Computed values

barium iron niobium oxide Ba2FeNbO6 (Fm-3m, no. 225), N(O) defect, 1 in 24 by r2SCAN (remark: not the ground state) => lattice constant a 8.112 Å, mean distance from the doped site to its 2 nearest neighbours 1.889 Å, change in volume per atom -0.165 %
Pd5Ni (R32) by r2SCAN => lattice constant a 4.695 Å, lattice constant c 13.63 Å
lanthanum nickel oxide LaNi2O4 (C2/c, no. 15), Zr(La) defect, 1 in 4 by r2SCAN => lattice constant a 8.050 Å, lattice constant b 9.596 Å, lattice constant c 5.706 Å, mean distance from the doped site to its 8 nearest neighbours 2.245 Å, change in volume per atom -4.741 %
barium titanium selenide Ba2TiSe4 (P2_1/m, no. 11) by r2SCAN => lattice constant a 7.187 Å, lattice constant b 7.103 Å, lattice constant c 9.255 Å